- dhcp FeH (P63/mmc), Co substituting for Fe (site 1 of 2), 6.25% Co: PBEsol density of states within about 0.4 eV of the Fermi level 0.590 states/eV per atom, spin polarisation near the Fermi level -8.08 %, net spin moment of the cell 29.35 μB, largest spin moment on one atom 2.001 μB
- Hf4Ni4Al2SbAs (I-4): PBEsol formation energy -0.68 eV/atom
- Cu$_2$VS$_4$ (P$\bar{4}$2m): rVV10 bulk modulus 29 GPa
- PdNb$_2$S$_2$Se$_4$ (C2/m), atomically thin sheet, 1-layer: rVV10 cleavage energy 0.45 J/m2
- Ag$_4$CuZn$_5$(110) slab (P4/mmm), thickness t = 8.4 Å: HSE06 (remark: doubtful: it includes the strain energy of another functional's geometry) surface energy 0.98 J/m2
- Zr$_6$PdIn (Pm$\bar{3}$): MS-PBEl density of states within about 0.4 eV of the Fermi level 1.051 states/eV per atom
- MnGa$_2$S$_2$Se$_2$ (C2): PBEsol largest spin moment on one atom 4.106 μB
- NaMnCl3 (R-3), (10-11) surface, 10.8 Å film: HSE06 magnetic moment 1.00 μB/atom
- NiCuTe(110) slab (F$\bar{4}$3m), thickness t = 10.2 Å: LDA density of states within about 0.2 eV of the Fermi level 0.509 states/eV per atom
- Ag$_5$ZnSb (P4/mmm), substitutional Li impurity at the Zn site ($\mathrm{Li_{Zn}}$), 1-in-4 replacement: PBEsol substitution energy -0.38 eV
- PbCdSnSe$_3$ (C2): r2SCAN volume 26.7 Å³/atom
- Sr$_2$PtZn(100) slab (P2$_1$/m), thickness t = 17.3 Å: r2SCAN+SOC density of states within about 0.2 eV of the Fermi level 0.506 states/eV per atom
- NbFe$_2$Pd (P4/mmm), neutral Nb antisite on the Fe site ($\mathrm{Nb_{Fe}}$), calculated in a cell of 32 atoms: PBEsol density of states within about 0.4 eV of the Fermi level 0.937 states/eV per atom, spin polarisation near the Fermi level -38.55 %, net spin moment of the cell 18.36 μB, largest spin moment on one atom 1.753 μB
- TaMo$_3$S$_4$Se$_4$, substitutional Te impurity at the S site ($\mathrm{Te_{S}}$) (site 2 of 4) in a sheet, 1-in-12 replacement: r2SCAN lattice constant a 3.316 Å, lattice constant b 11.47 Å, height between the outermost atoms 3.599 Å, mean distance from the doped site to its 3 nearest neighbours 2.711 Å, change in area per atom 0.930 %
- MgLa$_2$(001) slab (Cmcm), thickness t = 8.6 Å: PBEsol (remark: doubtful: the cells may differ in a second way, such as a distortion that only some of them made, so their differences needn't come from the stated change) work function 3.19 eV
- Bi2Ge3O9 (P63/m), Ir substituting for Ge, 1 in 6: GW (G₀W₀@r2SCAN) computed widest gap near the Fermi level 2.494 eV, computed gap between filled and empty levels 2.494 eV
- Cd$_4$Hg$_3$Te$_7$ (Imm2), neutral Cd interstitial ($\mathrm{Cd_{i}}$), calculated in a cell of 28 atoms: PBEsol largest shift of a host atom 2.722 Å
- Cu$_7$Zn (Fm$\bar{3}$m): r2SCAN lattice constant a 7.201 Å
- CaLa2Zn (P4/mmm), neutral La interstitial, 32-atom cell: AM05 density of states within about 0.4 eV of the Fermi level 1.219 states/eV per atom
- NiCuAl$_2$ (Fm$\bar{3}$m), substitutional Fe impurity at the Al site ($\mathrm{Fe_{Al}}$), 1-in-16 replacement: PBEsol lattice constant a 5.795 Å, mean distance from the doped site to its 8 nearest neighbours 2.509 Å, change in volume per atom -0.455 %
- CrAl$_3$, thin (0001)-oriented layer, with a thickness of about 9 Å: HSE12s density of states within about 0.2 eV of the Fermi level 0.273 states/eV per atom, spin polarisation near the Fermi level -49.41 %, largest spin moment on one atom 3.805 μB
- NbAu(100) slab (Cmme), thickness t = 7.2 Å: r2SCAN+D3(BJ) work function 4.41 eV
- CoCu(11$\bar{2}$0) slab (R$\bar{3}$m), thickness t = 6.2 Å: HSE06 computed band gap 0.00 eV
- Ba$_3$LaO$_4$ (P$\bar{1}$): r2SCAN lattice constant a 3.810 Å, lattice constant b 6.657 Å, lattice constant c 6.680 Å
- NbN (P$\bar{6}$2m), neutral missing N atom ($\mathrm{v_{N}}$), calculated in a cell of 36 atoms: r2SCAN density of states within about 0.4 eV of the Fermi level 0.231 states/eV per atom
- PtAu$_5$Ag$_4$ (P4/mmm): PET-OMat-S (machine-learned potential) formation energy -0.05 eV/atom
- PuRuB$_4$ (Cmmm): PBEsol (remark: not the ground state) formation energy -0.62 eV/atom
- SrI2 (R-3m), sheet, 2 layers: HISS ionization potential 7.81 eV
- HfZr$_3$WC$_5$ (R3m), neutral Hf antisite on the Zr site ($\mathrm{Hf_{Zr}}$) (site 2 of 3), supercell size: 30 atoms, reference: pure elements: PET-MAD-S 1.6 (machine-learned potential) (remark: doubtful: the cells may differ in a second way, such as a distortion that only some of them made, so their differences needn't come from the stated change) formation energy -0.20 eV
- Hf$_2$Zr$_2$CN (Cmmm): optB88-vdW density of states within about 0.2 eV of the Fermi level 0.575 states/eV per atom
- V$_4$AlSe$_8$(001) slab (F$\bar{4}$3m), thickness t = 15.1 Å: r2SCAN magnetic moment 0.54 μB/atom
- Sr$_2$Pd$_2$Bi$_3$, thin (100)-oriented layer, slab thickness of about 11 Å, indexed in the ordered cell, Bi atoms nearest the surface replaced with Sb: HSE06 density of states within about 0.2 eV of the Fermi level 0.218 states/eV per atom